DFT results

| Compound | Case | Theory | max. Ge restoring force [eV/Å] | Height gained by the germanium atom at the force maximum [angstrom] | Zenith angle of the direction of travel as the ejected Ge clears the surface [°] | in-plane kinetic energy of Ge on leaving the surface [eV] | Instantaneous kinetic energy of the substrate atoms as the Ge breaks clear [eV] | Largest slab-atom displacement at the moment the ejected Ge comes clear [angstrom] |
|---|---|---|---|---|---|---|---|---|
| clean Si0.5Ge0.5(100) with the p(2×2) buckled-dimer reconstruction | recoil ejection of Ge from the surface, kick 25° from the outward normal at a random open azimuth to the Ge atom, which has 2 Ge-Ge and 1 Ge-Si bonds to the surface and is outermost, 1.22 nm² cell at 0 K, one trajectory after a recoil of 6.7 eV | r2SCAN molecular dynamics | 3.10 | 1.00 | 54 | 0.32 | 0.37 | 0.66 |